{"formula": "Mg7In", "sg": "C2/m", "case": "silver on the indium site, 1 of 4 replaced", "xc": "r2SCAN+SOC", "density of states within about 0.4 eV of the Fermi level [states/eV per atom]": 0.379}
{"formula": "Ti4WAl2C3", "sg": "R3m", "case": "neutral titanium-site vacancy (site 1 of 4), 40-atom supercell", "xc": "r2SCAN+SOC", "density of states within about 0.4 eV of the Fermi level [states/eV per atom]": 0.334}
{"formula": "Rh7Ni2", "sg": "P-31m", "case": "iron on the nickel site, 1 of 6 replaced", "xc": "PBEsol", "density of states within about 0.4 eV of the Fermi level [states/eV per atom]": 1.493, "spin polarisation near the Fermi level [%]": 3.60, "net spin moment of the cell [μB]": 5.33, "largest spin moment on one atom [μB]": 2.766}
{"formula": "Cr3Ge", "sg": "Pm-3n", "xc": "r2SCAN", "density of states within about 0.4 eV of the Fermi level [states/eV per atom]": 0.714}